Formula; Case; Functional; Remark; Ir 4f7/2 core-level binding energy (CLBE, Fermi-level reference, aligned to one measured peak) [eV]; Ir 4f7/2 CLS relative to the substrate component [eV]
clean Ir(111); "surface Ir atom (bonded to 9 Ir, and to O of the adsorbate; 0.1 Å above the adsorbate-free surface's top heavy atom) beside reacted HCHO (split into CHO (on Ir) and H (on Ir)), at a coverage of 0.98/nm²"; PBEsol ΔSCF on r2SCAN+rVV10 geometries; other products may be lower; 60.65; -0.16